DFT results

Compound  System  Theory  Remark  Mean CN_eff(Ti)  Average Ti bond length [Å]  Average Bader effective charge of Ti [e]  Average change in host bond vectors far from the dopant sites [Å]
isolated slab with 6 metal-atom layers built from bulk ferroelectric Pca21 ZrO₂ in the (010) orientation  Ps ∥ c, 2×1 supercell, clean faces, 1 Ti-for-Zr substitution(s) per 54 Å², located in the middle layers  r2SCAN+rVV10  not checked against measurements  5.4  1.958  2.34  0.13